Calculated properties

Task: estimate the rev-vdW-DF2 result for CH<sub>2</sub>C(O)O* dissociation to CHC(O)O* + H* at the (100) surface of rhodium.
Answer: C-H separation at the saddle point for the dissociating bond 1.59 Å, magnitude of the imaginary vibrational wavenumber at the saddle point, slab kept rigid 786 cm^-1, net Bader charge of the adsorbate at the transition state -0.71 e and ZPE correction to the forward barrier -0.15 eV